rhombohedral Ca4Ag3Sn [R-3m, #166] | r2SCAN | formation energy: -0.4 eV per atom
monoclinic Na2MnSnO4 [P2/m, #10] | r2SCAN+U | density: 4.96 g/cm³ | energy above competing phases: 17 meV/atom
cubic CoAl2O4 [Fd-3m, #227] | r2SCAN+U | largest atomic moment: 2.50 μB | magnetisation: 0.00 T | lead of parallel spins over the best other order: -11 meV per magnetic atom; vs experiment: ordered moment 1.9 μB (spinel, for Co, collinear, along [001])
tetragonal Ta3B2 [P4/mbm, #127], dilute solid solution of tin | r2SCAN | heat of solution of Sn: 2.53 eV | heat of solution of Sn at saturation: 2.53 eV | change of volume by one atom of Sn: 2.3 Å³
Sn2Te5 [C2/m], interstitial Mg | the study of a defect (r2SCAN+rVV10, against HSE06's band edges) | defect's formation energy in mid-gap, under the growth that favours it: 1.48 eV | interstitial's formation energy in mid-gap, from its element: -0.66 eV
PbCdTe2 [R-3m], (10-14) surface | r2SCAN+rVV10 | work function: 4.6 eV
ThSnGe [Cmcm] | r2SCAN+rVV10 | bulk modulus: 91 GPa
hexagonal Nb7Ru6B8 (20-21) [P6/m, #175] | r2SCAN | surface energy: 3.1 J/m²